DFT results

| Compound | Space group | Functional | Remark | Formation energy [eV/atom] |
|---|---|---|---|---|
| InGaP2 | P-4m2 | PET-MAD-S 1.6 (machine-learned potential) | - | -0.42 |
| sodium indium germanide Na5InGe2 | P21/m | MACE-MPA-0 (machine-learned potential) | - | -0.09 |
| aluminum tantalum oxide AlTaO4 | Cmmm | WC | - | -3.10 |
| lanthanum bismuth scandium oxide LaBiSc2O6 | P4/mmm | DFT (PBE) | - | -2.70 |
| PtMn2 intermetallic | Immm | DFT (PBE) | not the ground state; doubtful | -0.04 |
| hafnium vanadium oxide Hf3VO8 | Pmmm | rSCAN | doubtful: it includes the strain energy of another functional's geometry | -3.33 |
| niobium zirconium nitride Nb2Zr3N5 | R-3m | DFT (PBEsol) | doubtful: it includes the strain energy of another functional's geometry | -1.86 |
| Li2SnCSiO7 | P21/m | DFT (PBEsol) | - | -2.07 |
| CrSe2 | P-3m1 | DFT (r2SCAN) | doubtful: it includes the strain energy of another functional's geometry | -0.63 |
| molybdenum titanium niobium nitride MoTi2NbN4 | P2/m | DFT (r2SCAN) | doubtful: it includes the strain energy of another functional's geometry | -1.30 |
| potassium silver chloride KAgCl2 | P-3m1 | PET-MAD-S 1.6 (machine-learned potential) | - | -1.40 |
| YMn2Sb2 | P-3m1 | DFT (r2SCAN) | doubtful: it includes the strain energy of another functional's geometry | -0.56 |